unsupported 5-cation-layer Hf0.5Zr0.5O2 (-111) slab cleaved from the monoclinic P21/c phase, alternating Hf/Zr layers, coverage of 3 NH3 per 44 Å² surface cell on each side by LDA on r²SCAN+rVV10 geometries (remark: not checked against measurements; sensitive to the arrangement of H) -> magnitude of the difference between its faces' vacuum levels 0.03 eV